Calculated properties

We ran r2SCAN+rVV10 on a surface Si atom (bonded to 3 N, and to C of the adsorbate; 0.2 Å below the adsorbate-free surface's top heavy atom) beside reacted Ta(NMe2)5 (split into C8H23N4Ta (on N and Si), H (on N) and C2H6N (on Si)) on bare β-Si3N4 (0001) surface (coverage 0.67 per nm²) (remark: the surface is metastable, as it has a lower form; other products may be lower) and found that its smallest bonded Si–N distance is 1.65 Å, its Si-N bond length (max) is 1.85 Å and its d(Si–C_ads) is 1.87 Å.